{"formula": "bare Cu(111) versus amorphous TiO2 with 4.1 OH per nm²", "case": "initial uptake of (cyclopentadienyl)trimethoxohafnium with no inhibitor, precursor at 10 Pa", "xc": "transition-state theory on r2SCAN+rVV10 (no better than guessing on published processes)", "remark": "this method missed its lab check on sticking probabilities; first steps on ideal surfaces, not a film's selectivity; one patch of a glass that a learned potential made; the limits are for a further step that takes 1 s or no time; this approach missed its lab check on selectivity; uptake on TiO2 may be too high", "lower limit of log10 of the uptake-rate ratio Cu(111)/TiO2 at 150 °C": -1.7, "lower limit of log10 of the uptake-rate ratio Cu(111)/TiO2 at 250 °C": -5.2, "lower limit of log10 of the uptake-rate ratio Cu(111)/TiO2 at 350 °C": -6.6, "upper limit of log10 of the uptake rate on Cu(111) over that on TiO2 at 150 °C": -0.2, "upper limit of log10 of the uptake rate on Cu(111) over that on TiO2 at 250 °C": -1.4, "upper limit of log10 of the uptake rate on Cu(111) over that on TiO2 at 350 °C": -2.4}